Compound, Case, Theory, Li–F distance [Å]
gaseous LiF⁺, "doublet, cation of: lithium fluoride", ωB97X-D3(BJ), 2.072